Compound & Space group & Theory & Average Bader volume per Gd atom [Å³] & Average Bader volume per Pa atom [Å³] & Average Bader volume per Rh atom [Å³] \\
\hline
GdPaRh2 & P21/m & DFT-r2SCAN & 18.5 & 20.5 & 23.7 \\